crystal & space group & functional & result \\
\hline
La3Y2In3 & Immm & r2SCAN & ε_2 at 0.5 eV excluding the intraband (Drude) term 33; ε_2 at 0.75 eV excluding the intraband (Drude) term 34; ε_2 at 1 eV excluding the intraband (Drude) term 34; ε_2 at 1.25 eV excluding the intraband (Drude) term 33; ε_2 at 1.5 eV excluding the intraband (Drude) term 29; ε_2 at 2 eV excluding the intraband (Drude) term 23 \\
Zr3Ni2PtZn3 & P-62m & r2SCAN & ε_2 at 3 eV excluding the intraband (Drude) term 15; ε_2 at 5 eV excluding the intraband (Drude) term 7.3 \\
Pd4Au3In & #139 & r2SCAN & ε_2 at 0.5 eV excluding the intraband (Drude) term 169; ε_2 at 0.75 eV excluding the intraband (Drude) term 47; ε_2 at 1 eV excluding the intraband (Drude) term 32; ε_2 at 1.25 eV excluding the intraband (Drude) term 31; ε_2 at 1.5 eV excluding the intraband (Drude) term 22; ε_2 at 2 eV excluding the intraband (Drude) term 17 \\
SrAg2InGe & #44 & r2SCAN & ε_2 at 3 eV excluding the intraband (Drude) term 13; ε_2 at 5 eV excluding the intraband (Drude) term 4.9 \\